{"compound": "RbK2PdF5", "space_group": "P4/mbm", "system": "(100) surface, ending in K over 2 F, from the bulk band edges", "method": "HSE", "CBM depth below vacuum [eV]": 2.05}
{"compound": "Lu2WO6", "space_group": "P2/c, no. 13", "system": "(013) surface plane, a half-occupied layer of O termination above O, from the bulk band edges", "method": "HSE", "CBM depth below vacuum [eV]": 3.24}
{"compound": "BaZnOS", "space_group": "Cmcm, no. 63", "system": "(100) surface plane, BaZnOS termination above BaZnOS, from the bulk band edges", "method": "r²SCAN", "CBM depth below vacuum [eV]": 1.83}
{"compound": "Zn3Mo2O9", "space_group": "P21/m, no. 11", "system": "(100) surface plane, 2 O termination above O, Zn and Mo, from the bulk band edges", "method": "r²SCAN", "CBM depth below vacuum [eV]": 3.96}
{"compound": "La2Ti3O9", "space_group": "C2/m, no. 12", "system": "(11-1) surface plane, a half-occupied layer of O termination above LaTi2O2, 4 O and La2Ti2O2, from the bulk band edges", "method": "r²SCAN", "CBM depth below vacuum [eV]": 4.40}
{"compound": "chalcopyrite AgGaSe2", "space_group": "I-42d", "system": "(101) surface, ending in Se over Ga, from the bulk band edges", "method": "HSE", "CBM depth below vacuum [eV]": 4.62}
{"compound": "alpha-La2W2O9", "system": "(001) surface plane, O termination above O and O, from the bulk band edges", "method": "HSE", "CBM depth below vacuum [eV]": 3.68}
{"compound": "Sr3V2H2O5", "space_group": "Immm", "system": "(101) surface, ending in half a plane of Sr over H, Sr and O, from the bulk band edges", "method": "HSE", "CBM depth below vacuum [eV]": 0.33}
{"compound": "Ba4GeSiS8", "space_group": "Pmc21, no. 26", "system": "(010) surface plane, Ba termination above 2 S, from the bulk band edges", "method": "r2SCAN+rVV10", "CBM depth below vacuum [eV]": 1.91}
{"compound": "Sc2ZrMoO8", "space_group": "Cmmm, no. 65", "system": "(100) surface plane, O termination above O, from the bulk band edges", "method": "HSE", "CBM depth below vacuum [eV]": 5.25}
{"compound": "Sr3Sn2O7", "space_group": "I4/mmm, no. 139", "system": "(001) surface plane, O termination above Sr, from the bulk band edges", "method": "r²SCAN", "CBM depth below vacuum [eV]": 1.76}
{"compound": "HfZrO4", "space_group": "P-1", "system": "(111) surface, ending in O over O and O, from the bulk band edges", "method": "HSE", "CBM depth below vacuum [eV]": 2.51}
{"compound": "C4H6O7Sr", "space_group": "P21, no. 4", "system": "(100) surface plane, O termination above a half-occupied layer of H and H, from the bulk band edges", "method": "HSE", "CBM depth below vacuum [eV]": 1.26}
{"compound": "Co2P2O7", "space_group": "P-1, no. 2", "system": "(001) surface plane, 2 O termination above Co, from the bulk band edges", "method": "r2SCAN+U", "CBM depth below vacuum [eV]": 3.71}
{"compound": "SbN2F5", "space_group": "Immm, no. 71", "system": "(010) surface plane, 2 F termination above N, from the bulk band edges", "method": "HSE", "CBM depth below vacuum [eV]": 5.51}
{"compound": "scheelite-type SrMoO4", "space_group": "I41/a", "system": "(101) surface, ending in O over O, Mo and O, from the bulk band edges", "method": "r²SCAN", "CBM depth below vacuum [eV]": 5.02}